Calculated properties

| crystal | symmetry | system | functional | remark | result |
|---|---|---|---|---|---|
| AlH(hfac) adsorbed on Al/Cu-terminated θ-CuAl2(101) | - | hfac: hexafluoroacetylacetonate | rev-vdW-DF2 | - | maximum O-C bond length within the adsorbate 1.45 Å; longest carbon-carbon bond length in the adsorbate 1.53 Å; maximum C-F bond length within the adsorbate 1.36 Å |
| amorphous GeSe | - | one H2O molecule, at one cell's lowest site, centred 1.11 Å from the nearest atom of the undisturbed glass, closest contact O to Ge 2.00 Å | rev-vdW-DF2 on r2SCAN+rVV10 geometries | not checked against measurements; a learned potential made the glass | solution energy (relative to the free gas, negative if bound) -0.26 eV |
| β-Si₃N₄(0001) terminated with 6.0 NH₂ and 6.0 NH groups per nm² | - | reaction N-H* + Sn(tBu)(NMe2)3 → N-Sn(tBu)(NMe2)2* + HNMe2 (first ligand exchange), cell area 1.50 nm² | r2SCAN+rVV10 | charges from the smooth valence density | net charge on the reacting H atom from Bader analysis of the transition state 0.50 e; net charge on the reacting Sn atom from Bader analysis of the transition state 1.91 e |
| AlP (F-43m) with Cd on 6.25% of the Al sites (1.5×10²¹ cm⁻³) | - | periodic array of neutral dopants, at the undoped r2SCAN lattice, no spin-orbit coupling | HSE06 on r2SCAN geometries | not checked against measurements | εv − εF 0.165 eV; conduction band minimum relative to the Fermi level 2.316 eV |
| adsorbed RuCl₂(CO)₃ on the mixed Ru/Si-terminated (110) surface of CsCl-type RuSi with a precoverage of 5.1 Cl atoms per nm² | - | supercell area of 0.97 nm² | rev-vdW-DF2 | the surface itself rearranges; an adsorbed state may be short-lived | maximum Ru-Cl bond length within the adsorbate 2.52 Å |
| gaseous WOCl4 | - | name: tetrachlorooxotungsten | G0W0@ωB97X-D3(BJ)//ωB97X-D3(BJ) | not checked against measurements | EB of occupied level 7 (numbered from the HOMO, degenerate levels grouped) 15.0 eV; EB of occupied level 8 (numbered from the HOMO, degenerate levels grouped) 15.1 eV; EB of occupied level 9 (numbered from the HOMO, degenerate levels grouped) 15.5 eV; EB of occupied level 10 (numbered from the HOMO, degenerate levels grouped) 15.6 eV; EB of occupied level 11 (numbered from the HOMO, degenerate levels grouped) 25.3 eV; EB of occupied level 12 (numbered from the HOMO, degenerate levels grouped) 26.0 eV |
| hydroxylated anatase TiO2(001), with 4.7 terminal OH per nm² | - | N atom (bonded to 2 C) of intact adsorbed 1,2,4-triazole, coverage 0.78 per nm² | PBEsol ΔSCF on r2SCAN+rVV10 geometries | the real surface's full reconstruction is left out | BE(N 1s) relative to E_vac of the surface prior to adsorption (single-line experimental calibration) 404.71 eV |
| surface reaction SiClI₃_ads → SiClI₂_ads + I_ads on CoSi₂(110), Co/Si termination | - | - | rev-vdW-DF2 | this method missed its lab check | barrier height from the adsorbed reactant to the transition state 0.07 eV; energy of the activated complex relative to the reactant in the gas phase -1.07 eV |
| cubic BN (F-43m) with Be at 3.12% of the B positions and a dopant density of 2.7 × 10²¹ /cm³ | - | neutral dopants in a periodic supercell, undoped r2SCAN lattice parameters, without SOC | HSE06 on r2SCAN geometries | not checked against measurements | zone-folding-corrected Fermi velocity ratio vF(doped)/vF(undoped band) 0.98; spectral weight retained by the unfolded band at EF 89 %; proportion of the band's wavefunction weight on Be sites at E = EF 2.7 %; Fermi-surface band character from the original atom on the dopant site, before substitution 0.5 % |
| β-Ga₂O₃(010) slab with a fluorinated surface holding 11.6 F per nm² | - | ligand transfer F* + CH3COCl → Cl* + CH3COF, which hands Cl to a top Ga atom (originally bonded to 3 F and 2 O), 1.37 nm² supercell | ωB97M-V//r2SCAN+rVV10 | not checked against measurements; the ligand ends on another atom; the surface is metastable, as it has a lower form | energy change from the most tightly bound state found to the separated products 1.10 eV |
| amorphous Ga-Zn oxide (Ga:Zn = 1:2) | - | O atom (bonded to 4 Zn at 1.95 to 2.00 Å), defect-free, quenched sample 5 | LAK on r2SCAN geometries | such values missed their lab check; a learned potential made the glass | ¹⁷O C_Q -1.24 MHz |
| hydroxylated hexagonal La2O3(0001), with 10.0 OH per nm² | - | C atom (in C7H11HfN; bonded to H, 2 C and Hf; one of 5 alike) of the adsorbed product of the step O-H* + O-Hf(C5H5)(NMe2)2* → (O)2Hf(C5H5)(NMe2)* + HNMe2 (earlier: HfCp(NMe2)3 binds at O-H and loses NMe2 as HNMe2), coverage 0.83 per nm² | HSE06 ΔSCF on r2SCAN+rVV10 geometries | its lab check passed, but had no case like this; one of several forms of this termination; the surface is metastable, as it has a lower form; the product may have lower forms; a little less sure, as it converged slowly | BE(C 1s) relative to E_vac of the surface prior to adsorption (single-line experimental calibration) 288.89 eV |
| OsAl | Pm3̄m, No. 221 | Zn diffusing by the vacancy mechanism, Al-site substitutional–vacancy pair, vacancy also on the Al site | RPBE on r2SCAN geometries | not checked against measurements; in the lowest pair an atom of Os has filled the Al vacancy and left its own site empty | solute–vacancy binding energy (positive = attractive) 0.27 eV |
| regular Si-O bond near the interface of nitrided SiO₂ on Si(001) | - | 0.9 Å into the amorphous SiO2 from interface 1, total charge 0, reaction: among the atoms of Si-O + H2O, a step that breaks O-H and forms Si-O and O-H | HISS | one path at one site in one model; the reactants have a lower arrangement; not checked against measurements | energy change of the reaction (products minus reactants) 1.67 eV |
| aqueous H₂O₂ with HCl oxidizing the Ge-Ge bond of the germanium model cluster GeH(GeH₃)(OH)-GeH₃ | - | nonconcerted oxidation, 3 additional explicit H₂O, 1 M preformed etchant complex | LC-ωPBE-D3(BJ)/SMD//B3LYP-D4 | this method missed its lab check; the change with temperature is unreliable; ωB97M-V's barriers for Ge and SiGe are far above those from measured etch rates | log10 of the Eyring rate constant per bond (s⁻¹) at 80 °C and 1 M preassociated etchant -9.5 |
| H-terminated Ge(110) (one H per top Ge) with 26.5 O per nm² adsorbed | - | reaction 1/2 O2(g) → O(surface), 1.36 nm² supercell | r2SCAN+rVV10 | this method missed its lab check on metals; a rebuilt layer, which a real surface needn't reach | average reaction energy from zero to this coverage -2.64 eV; mean ΔE_rxn from 17.7 nm⁻² up to this coverage -2.42 eV |
| Ag | Fm3̄m, No. 225 | Rh diffusing by the vacancy mechanism, Ag-site substitutional–vacancy pair, vacancy also on the Ag site | r2SCAN | - | Bader charge on Rh in the most stable configuration -0.24 e; μ(Rh) in the lowest-energy state 0 Bohr magnetons; ground-state relaxation volume -10.1 Å³; shortest Rh–Ag interatomic distance in the most stable configuration 2.86 Å |
| wurtzite GaN | P6₃mc, No. 186 | F–In defect pair (F_N–In_Ga), charge-state-specific ground-state geometry | HSE06 | not checked against measurements | transition level ε(2+/0) measured from the VBM 2.37 eV; rate of change with pressure of ET − EV for the (+2/0) level -6 meV/GPa; pressure coefficient of EC − ε(+2/0) 45 meV/GPa |
| Y-doped Σ3 (111)[11̄0] symmetric tilt grain boundary of fcc Cu | - | 0.66 nm² per solute atom | r2SCAN | this method missed its lab check | lowest segregation energy, referenced to a substitutional site in bulk Cu (negative values favour segregation) 0.09 eV |
| 2H-AlN | - | substitutional Mo impurity at the Al site, charge +2, spin 1/2, about Cs symmetry, nucleus: N with 1 Mo at 1.91 Å and 3 Al at 1.94 to 1.97 Å, 1.91 Å from the atom with the most spin, mean of 2 alike | HSE06 | - | ¹⁴N isotropic hyperfine coupling constant -1.65 MHz; ¹⁴N dipolar HFCC A_dip (A∥ = A_iso + 2A_dip) 2.91 MHz; quadrupolar coupling constant CQ for nitrogen-14 -0.76 MHz; η_EFG 0.19; spin density integrated over the atom's Voronoi cell 0.044 electrons; net p-electron spin within the atom's projector augmented-wave sphere 0.015 electrons |
| Ru(101̄0) surface carrying 6.5 adsorbed iodine atoms per nm², with no termination before adsorption | - | removal of one surface atom as RuI3(g), 0.92 nm² supercell | rev-vdW-DF2//r2SCAN+rVV10 | not checked against measurements; an upper bound; its electronic state is in doubt; r2SCAN+rVV10's magnetism here may be an artefact | removal energy of the most easily removed site found, with surface species providing any ligands 9.07 eV |
| hydrolysis of the Ge–O bond of Ge(OH)₃-OH in aqueous solution | - | pure water, 3 explicit water molecules added, via the associative pathway | ωB97M-V/SMD//B3LYP-D4 | this method missed its lab check; in ωB97M-V/SMD it lies below a neighboring minimum, so is no barrier from that side | ΔG(TS2, 2 H transfers) vs. separated reactants at 25 °C 60.3 kJ/mol; free energy of the third transition state (2 hydrogen transfers) relative to the isolated reactants at 25 °C 60.9 kJ/mol; Gibbs free energy of the fourth transition state (Ge-O bond cleavage) relative to the separated reactants at 25 °C 31.9 kJ/mol |
| step Ir(acac)3* → Ir(acac)2* + acac* on the (111) face of iridium precovered by 3.7 CH₃ adsorbates per nm² | - | 1.61 nm² cell, acac: acetylacetonate | harmonic transition-state theory on RPBE//rev-vdW-DF2 | DFT didn't follow the whole path; may be too fast, as any rise to the separated fragments isn't counted; the reactant is unbound in this method, so this means little | lg(k_fwd/s⁻¹) at 200 °C -5.3; lg(k_fwd/s⁻¹) at 300 °C -2.0; lg(k_fwd/s⁻¹) at 400 °C 0.3 |
| O₂ on the mixed aluminum/ruthenium-terminated RuAl (110) surface | - | - | optB88-vdW//rev-vdW-DF2 | the same calculation in rev-vdW-DF2 missed its lab check; some starts fell apart, so it may be short-lived | E_ads (negative if bound) -2.29 eV; ΔEf [H₂O(g)/H₂(g) reference] 2.48 eV |
| amorphous indium-zinc oxide (1:5 In:Zn) | - | O atom (neighbours Zn at 1.90 Å (which has 4 O), Zn at 2.06 Å (4 O), In at 2.15 Å (3 O), In at 2.42 Å (6 O); 2.44 Å from the defect) at an O vacancy with one H 3.5 Å away (charge -1; as H on metal; the missing O was bonded to 1 In and 3 Zn; the metals nearest to the vacant site are In at 1.6 Å, Zn at 1.9 Å, Zn at 2.6 Å, Zn at 2.6 Å and Zn at 3.0 Å) | r2SCAN | such values missed their lab check; a learned potential made the glass; metals trap two of the electrons, and in HSE06 such forms are almost never as stable as charge +1; includes a lasting rearrangement of the glass | ¹⁷O C_Q 2.30 MHz; quadrupolar asymmetry 0.47 |
| ordered Hf₀.₅Zr₀.₅O₂ | Pc, No. 7 | substitutional Mn impurity at the Hf site, polar orthorhombic phase, Hf and Zr in alternate (001) planes, charge -2, spin 5/2, about C1 symmetry, nucleus: O with 2 Zr at 2.07 to 2.20 Å, 1 Hf at 2.15 Å and 1 Mn at 2.34 Å, 2.34 Å from the atom with the most spin | HSE06 | - | smallest-magnitude principal value of the ¹⁷O hyperfine tensor -4.09 MHz; ¹⁷O principal hyperfine coupling constant (middle by magnitude) -4.29 MHz; ¹⁷O HFC principal value Aii (greatest in magnitude) -7.36 MHz; core-polarization contribution to the ¹⁷O isotropic hyperfine coupling constant 0.49 MHz |
| the reaction CHCHCCHCHCHCCO* → CHCHCCHCHCHC* + CO* on Rh(100) | - | - | RPBE//rev-vdW-DF2 | not checked against measurements | reaction energy relative to isolated adsorbed species, without coadsorbate interactions -0.72 eV |
| amorphous indium-zinc oxide (2:1 In:Zn) | - | O atom (bonded to 2 In and 2 Zn; 2.91 Å from the defect) at interstitial H (charge -1; as a hydroxyl; nearest metals Zn at 2.4 Å, Zn at 2.5 Å, Zn at 2.5 Å, Zn at 2.6 Å and In at 3.0 Å) | r2SCAN | not checked against measurements; a learned potential made the glass; it may ionize in a larger cell; metals trap two of the electrons, and in HSE06 such forms are almost never as stable as charge +1; without the cell's charged background, about 0.2 eV higher per unit of positive charge; with the core hole its sign may differ | initial-state O 1s binding energy relative to the average for oxygen in the defect-free film -0.23 eV; O 1s BE shift (initial state only, same atom, defective minus pristine) -0.10 eV |
| bare monoclinic HfO2(-111) | - | Cl atom (bonded to Mo, and to Hf of the surface; Cl-Mo 2.69 Å, Cl-surface Hf 2.54 Å) of intact adsorbed MoOCl4, coverage 0.76 per nm² | HSE06 ΔSCF on r2SCAN+rVV10 geometries | not checked against measurements | Cl 2p3/2 core-level shift (CLS) from the line of Cl bound to Mo in gas-phase MoOCl₄ -2.30 eV |
| Pd2Si | P-62m | K on Pd's site, the lowest of the inequivalent sites | optB86b-vdW on r2SCAN geometries | not checked against measurements | K impurity formation energy, referenced to bulk K and bulk Pd 2.57 eV |
| polar orthorhombic (Pca21) ZrO2 with Sn on 6.25% of the cation sites | - | clamped to the polar phase's (001) plane at 0% biaxial strain, in its own lowest orientation, one quasi-random Zr30Sn2O64 cell | HSE06 on r2SCAN+rVV10 geometries | not checked against measurements | highest occupied energy level vs. that of the ferroelectric Pca2_1 film, aligned on the anions 0.00 eV; conduction band minimum relative to that of the polar Pca21 film (aligned at the anions) 0.00 eV |
| R3m γ-InSe with 6.25% Zn_In (Zn concentration 1.1×10²¹ cm⁻³) | - | bulk van der Waals crystal, ordered neutral dopants on the site next to 3 Se and 1 In in the layer's lower half along z, lattice fixed at undoped-host r2SCAN+rVV10 values, 3m site, without spin-orbit coupling | TASK on r2SCAN+rVV10 geometries | the same calculation in HSE06 missed its lab check; another form is close in energy, and other methods may prefer it | optical band gap widening 0.600 eV |